r2SCAN run on Ge4 La2 Pd3 Ru1 in P4̄m2 finished: interband ε2 (0.5 eV) = 51, interband ε2 (0.75 eV) = 45, interband ε2 (1 eV) = 34, interband ε2 (1.25 eV) = 25, interband ε2 (1.5 eV) = 22, interband ε2 (2 eV) = 16
r2SCAN run on Cu2 Ga1 Pt1 in Pmmn finished: interband ε2 (3 eV) = 8.4, interband ε2 (5 eV) = 6.9
r²SCAN+rVV10 run on In2TeCl in Pmmn finished: interband ε2 (3 eV) = 10, interband ε2 (5 eV) = 7.0
r2SCAN run on Ag1 Al5 Ga4 in C2/m finished: interband ε2 (0.5 eV) = 229, interband ε2 (0.75 eV) = 160, interband ε2 (1 eV) = 114, interband ε2 (1.25 eV) = 68, interband ε2 (1.5 eV) = 46, interband ε2 (2 eV) = 20
r2SCAN run on Ga4 Mo1 Rh5 in P4/mmm finished: interband ε2 (0.5 eV) = 52, interband ε2 (0.75 eV) = 37, interband ε2 (1 eV) = 32, interband ε2 (1.25 eV) = 31, interband ε2 (1.5 eV) = 27, interband ε2 (2 eV) = 21
r2SCAN run on Ba1 Ga1 Zn2 in R3̄m finished: interband ε2 (3 eV) = 12, interband ε2 (5 eV) = 5.2
r2SCAN run on Au1 Ga1 Sc1 in P6̄2m finished: interband ε2 (0.5 eV) = 1.5, interband ε2 (0.75 eV) = 7.9, interband ε2 (1 eV) = 23, interband ε2 (1.25 eV) = 44, interband ε2 (1.5 eV) = 33, interband ε2 (2 eV) = 26
r2SCAN run on Ag3 Cd4 in Immm finished: interband ε2 (3 eV) = 8.0, interband ε2 (5 eV) = 1.7
r2SCAN run on Ag4 S8 Sb3 in R3̄m finished: interband ε2 (0.5 eV) = 12, interband ε2 (0.75 eV) = 2.6, interband ε2 (1 eV) = 1.5, interband ε2 (1.25 eV) = 1.2, interband ε2 (1.5 eV) = 2.6, interband ε2 (2 eV) = 4.1
r2SCAN run on Cu1 Mg6 Pd1 in I4/mmm finished: interband ε2 (3 eV) = 4.9, interband ε2 (5 eV) = 2.1
r2SCAN run on Au3 Ba2 Bi1 Ga4 in P4̄m2 finished: interband ε2 (0.5 eV) = 66, interband ε2 (0.75 eV) = 65, interband ε2 (1 eV) = 44, interband ε2 (1.25 eV) = 31, interband ε2 (1.5 eV) = 27, interband ε2 (2 eV) = 20
r2SCAN run on Ge2 Ni2 Tm1 in I4/mmm finished: interband ε2 (0.5 eV) = 53, interband ε2 (0.75 eV) = 33, interband ε2 (1 eV) = 22, interband ε2 (1.25 eV) = 13, interband ε2 (1.5 eV) = 11, interband ε2 (2 eV) = 9.5
r2SCAN run on Ge1 Ni1 V6 in Pm3̄ finished: interband ε2 (0.5 eV) = 84, interband ε2 (0.75 eV) = 69, interband ε2 (1 eV) = 61, interband ε2 (1.25 eV) = 60, interband ε2 (1.5 eV) = 54, interband ε2 (2 eV) = 31
r2SCAN run on Ir3 Mg1 Si4 Y2 in P4̄m2 finished: interband ε2 (3 eV) = 8.9, interband ε2 (5 eV) = 8.0
r2SCAN run on Au2InSb in Amm2 finished: interband ε2 (3 eV) = 11, interband ε2 (5 eV) = 4.4
r2SCAN run on Ga1 Zn1 Zr4 in P4/mcc finished: interband ε2 (3 eV) = 12, interband ε2 (5 eV) = 7.8
r2SCAN run on Hf1 Mg1 Pd3 in Cm finished: interband ε2 (0.5 eV) = 44, interband ε2 (0.75 eV) = 34, interband ε2 (1 eV) = 24, interband ε2 (1.25 eV) = 18, interband ε2 (1.5 eV) = 15, interband ε2 (2 eV) = 17
r2SCAN run on Mo2 Nb3 W2 in P1̄ finished: interband ε2 (0.5 eV) = 71, interband ε2 (0.75 eV) = 43, interband ε2 (1 eV) = 34, interband ε2 (1.25 eV) = 32, interband ε2 (1.5 eV) = 30, interband ε2 (2 eV) = 24
r2SCAN run on Ba2Pd4Sb3P in P-4m2 finished: interband ε2 (3 eV) = 7.1, interband ε2 (5 eV) = 7.4
r2SCAN run on Al8 La1 Sc3 in R3m finished: interband ε2 (0.5 eV) = 56, interband ε2 (0.75 eV) = 36, interband ε2 (1 eV) = 36, interband ε2 (1.25 eV) = 35, interband ε2 (1.5 eV) = 37, interband ε2 (2 eV) = 31
r2SCAN run on Al3 Ca1 Cu1 in I4mm finished: interband ε2 (3 eV) = 19, interband ε2 (5 eV) = 4.6
r2SCAN run on Ba2 Pd5 Sb1 in I4mm finished: interband ε2 (3 eV) = 9.5, interband ε2 (5 eV) = 5.2
r2SCAN run on Al1 Mo2 Sc1 in P4mm finished: interband ε2 (3 eV) = 20, interband ε2 (5 eV) = 13
r2SCAN run on Nb6 S8 Zn1 in P3̄ finished: interband ε2 (0.5 eV) = 6.4, interband ε2 (0.75 eV) = 6.8, interband ε2 (1 eV) = 5.6, interband ε2 (1.25 eV) = 14, interband ε2 (1.5 eV) = 20, interband ε2 (2 eV) = 12
r2SCAN run on Ga4 Ir3 Pd1 Y2 in P4̄m2 finished: interband ε2 (3 eV) = 11, interband ε2 (5 eV) = 6.6
r2SCAN run on Ni2 Sc2 Zn1 in P4/mbm finished: interband ε2 (0.5 eV) = 118, interband ε2 (0.75 eV) = 49, interband ε2 (1 eV) = 38, interband ε2 (1.25 eV) = 32, interband ε2 (1.5 eV) = 27, interband ε2 (2 eV) = 17
r2SCAN run on Al3 Ga8 In3 in Immm finished: interband ε2 (3 eV) = 8.4, interband ε2 (5 eV) = 1.6
r2SCAN run on Ga1 Nb2 Ni3 in Fmmm finished: interband ε2 (3 eV) = 20, interband ε2 (5 eV) = 11
r2SCAN run on ScNi2RuB in P4/mmm finished: interband ε2 (0.5 eV) = 33, interband ε2 (0.75 eV) = 42, interband ε2 (1 eV) = 39, interband ε2 (1.25 eV) = 34, interband ε2 (1.5 eV) = 29, interband ε2 (2 eV) = 32
r2SCAN run on Cu6 S8 Sn1 W1 in P4̄m2 finished: interband ε2 (3 eV) = 5.6, interband ε2 (5 eV) = 6.4
r2SCAN run on Al12 Mo1 in Im3̄ finished: interband ε2 (3 eV) = 23, interband ε2 (5 eV) = 6.5
r2SCAN run on Au1 Eu1 In4 in Cmcm finished: interband ε2 (3 eV) = 12, interband ε2 (5 eV) = 3.5